Task: estimate the r2SCAN meta-GGA result for MgAgSb in F-43m.
Answer: mass density 5.72 g/cm^3, energy relative to the most stable decomposition products 36 meV per atom and cohesion energy 2.62 eV atom⁻¹

Q: What does r²SCAN+rVV10 give for MgGe4Te5 in #166?
A: The mass density is 6.02 g/cm^3, the energy relative to the most stable decomposition products is 62 meV per atom and the cohesion energy is 3.26 eV atom⁻¹.

Q: What does r2SCAN meta-GGA give for Os4Al4Ge3 in #116?
A: The mass density is 11.16 g/cm^3, the energy relative to the most stable decomposition products is 51 meV per atom and the cohesion energy is 5.64 eV atom⁻¹.

Task: estimate the r2SCAN meta-GGA result for FeNi8 in #12.
Answer: mass density 9.10 g/cm^3, energy relative to the most stable decomposition products 8 meV per atom, cohesion energy 4.71 eV atom⁻¹ and density of states at the Fermi level 0.78 per eV per atom

Q: What does r2SCAN meta-GGA give for PbBrF in #62?
A: The mass density is 7.16 g/cm^3 and the cohesion energy is 3.52 eV atom⁻¹.

Task: estimate the r²SCAN+U result for MgMoO4 in #2.
Answer: mass density 3.54 g/cm^3 and energy relative to the most stable decomposition products -51 meV per atom

Q: What does r2SCAN meta-GGA give for Sc5O4N in #166?
A: The mass density is 4.55 g/cm^3, the energy relative to the most stable decomposition products is 60 meV per atom, the cohesion energy is 6.60 eV atom⁻¹ and the density of states at the Fermi level is 0.38 per eV per atom.

Q: What does r2SCAN meta-GGA give for B-Ta2O5 in #15?
A: The mass density is 8.75 g/cm^3, the energy relative to the most stable decomposition products is -112 meV per atom and the cohesion energy is 7.35 eV atom⁻¹.
In experiments on Ta2O5 (rhombic), the density is 8.2 g/cm³ and the cohesive energy is 7.1745 eV per atom (0 K).

Q: What does r²SCAN+U give for WO3 in #176?
A: The mass density is 6.24 g/cm^3 and the energy relative to the most stable decomposition products is 138 meV per atom.
In experiments on WO3 (P21/c), the density is 7.16 g/cm³ (crystalline, approximate).

Q: What does r2SCAN meta-GGA give for CuAu2NbTe4 in #111?
A: The mass density is 7.51 g/cm^3, the energy relative to the most stable decomposition products is -7 meV per atom and the cohesion energy is 3.61 eV atom⁻¹.

Q: What does r²SCAN+rVV10 give for YB in #194?
A: The mass density is 4.84 g/cm^3, the energy relative to the most stable decomposition products is 60 meV per atom, the cohesion energy is 5.75 eV atom⁻¹ and the density of states at the Fermi level is 0.73 per eV per atom.

Q: What does rev-vdW-DF2 give for Pt3TeSe2 in #164?
A: The mass density is 11.55 g/cm^3, the energy relative to the most stable decomposition products is 40 meV per atom and the density of states at the Fermi level is 0.55 per eV per atom.

Q: What does r²SCAN+rVV10 give for NaInTe2 in #122?
A: The mass density is 4.39 g/cm^3, the energy relative to the most stable decomposition products is 23 meV per atom and the cohesion energy is 2.90 eV atom⁻¹.

Q: What does r2SCAN meta-GGA give for MnSi3P5 in #1?
A: The mass density is 3.44 g/cm^3, the energy relative to the most stable decomposition products is 106 meV per atom and the cohesion energy is 3.96 eV atom⁻¹.

Q: What does r2SCAN meta-GGA give for NiAs-type ScTe?
A: The mass density is 5.57 g/cm^3, the energy relative to the most stable decomposition products is -12 meV per atom, the cohesion energy is 4.48 eV atom⁻¹ and the density of states at the Fermi level is 0.69 per eV per atom.
In the lab, ScTe (P63/mmc) shows a density of 5.65 g/cm³ (hexagonal, 298 K).

Q: What does r2SCAN meta-GGA give for CsLaSiO4 in P212121?
A: The mass density is 5.33 g/cm^3.

Task: estimate the r2SCAN meta-GGA result for IrPTe in Pca21.
Answer: mass density 10.40 g/cm^3, energy relative to the most stable decomposition products 5 meV per atom and cohesion energy 4.84 eV atom⁻¹

Q: What does r2SCAN meta-GGA give for Y2Sc2Te3Se2S2 in #10?
A: The mass density is 4.48 g/cm^3, the energy relative to the most stable decomposition products is 64 meV per atom and the cohesion energy is 4.85 eV atom⁻¹.

Task: estimate the r²SCAN+U result for NiSnO3 in #148.
Answer: mass density 6.71 g/cm^3 and energy relative to the most stable decomposition products 52 meV per atom

Task: estimate the r²SCAN+U result for Sr2W2O7 in C2/c.
Answer: mass density 7.30 g/cm^3 and energy relative to the most stable decomposition products 79 meV per atom

Q: What does r2SCAN meta-GGA give for Sc6AlB8O3 in #164?
A: The mass density is 3.95 g/cm^3, the energy relative to the most stable decomposition products is 123 meV per atom, the cohesion energy is 6.33 eV atom⁻¹ and the density of states at the Fermi level is 0.22 per eV per atom.

Q: What does r2SCAN meta-GGA give for Be2VN3 in #1?
A: The mass density is 3.54 g/cm^3 and the cohesion energy is 5.51 eV atom⁻¹.

Q: What does r2SCAN meta-GGA give for Zr3TiNi2 in Fd-3m?
A: The mass density is 6.96 g/cm^3, the energy relative to the most stable decomposition products is 58 meV per atom, the cohesion energy is 5.43 eV atom⁻¹ and the density of states at the Fermi level is 1.28 per eV per atom.

Task: estimate the r2SCAN meta-GGA result for YZr2Co2NiSb3 in #156.
Answer: mass density 7.73 g/cm^3, energy relative to the most stable decomposition products 16 meV per atom and cohesion energy 4.96 eV atom⁻¹

Task: estimate the r2SCAN meta-GGA result for Ra2HfO4 in #139.
Answer: mass density 9.33 g/cm^3 and cohesion energy 6.25 eV atom⁻¹

Task: estimate the r2SCAN meta-GGA result for ZnGa2O4 in #91.
Answer: mass density 6.22 g/cm^3, energy relative to the most stable decomposition products 46 meV per atom and cohesion energy 4.61 eV atom⁻¹
In experiments on ZnGa2O4 (Fd-3m), the density is 6.1544 g/cm³.

Task: estimate the r²SCAN+rVV10 result for NaAlBiSb3 in #62.
Answer: mass density 5.59 g/cm^3, energy relative to the most stable decomposition products 17 meV per atom and cohesion energy 2.85 eV atom⁻¹

Q: What does r²SCAN+rVV10 give for Zr3Te2Cl6 in #164 (without spin polarization)?
A: The mass density is 4.02 g/cm^3, the cohesion energy is 4.61 eV atom⁻¹ and the density of states at the Fermi level is 0.426 per eV per atom.

Q: What does r2SCAN meta-GGA give for AlSb7O19 in #5?
A: The mass density is 6.46 g/cm^3, the energy relative to the most stable decomposition products is 18 meV per atom and the cohesion energy is 4.39 eV atom⁻¹.

Q: What does GGA-PBEsol give for Ni3GaGe2 in #191?
A: The mass density is 7.88 g/cm^3, the energy relative to the most stable decomposition products is 18 meV per atom and the density of states at the Fermi level is 0.36 per eV per atom.

Task: estimate the r2SCAN meta-GGA result for GdNbO4 in C2/c.
Answer: mass density 6.85 g/cm^3, energy relative to the most stable decomposition products -113 meV per atom and cohesion energy 7.05 eV atom⁻¹

Task: estimate the r2SCAN meta-GGA result for MnSiN2 in P41212.
Answer: mass density 4.19 g/cm^3, energy relative to the most stable decomposition products 44 meV per atom and cohesion energy 5.37 eV atom⁻¹
In experiments on MnSiN2 (β-NaFeO2 type, Pna21), the density is 4.22 g/cm³ (directly measured, not X-ray).